We ran DFT-r2SCAN on ScCoSn (Pnma) (no spin) and found that its shear modulus is 50.7 GPa and its Young's modulus is 131 GPa.
When CaNa2O2 (No. 164) is calculated with DFT-r2SCAN, the shear modulus is 45 GPa and the Young's modulus is 111 GPa.
We ran DFT-r2SCAN on CoNi4 (I4/mmm) and found that its shear modulus is 107 GPa and its Young's modulus is 278 GPa.
When CaAl2O4 (calcium monoaluminate) (No. 11) is calculated with DFT-r2SCAN, the shear modulus is 100 GPa and the Young's modulus is 251 GPa.
We ran DFT-r2SCAN on Be2CaN2 (No. 140) and found that its shear modulus is 70 GPa and its Young's modulus is 176 GPa.
When HgBaS2 (No. 26) is calculated with r²SCAN+rVV10, the shear modulus is 20 GPa and the Young's modulus is 51 GPa.
We ran r²SCAN+U on MnZnMg6O8 (No. 123) and found that its shear modulus is 114 GPa and its Young's modulus is 278 GPa.
When ordered CuBSe0.5S1.5 (No. 5) is calculated with DFT-r2SCAN, the shear modulus is 64 GPa and the Young's modulus is 163 GPa.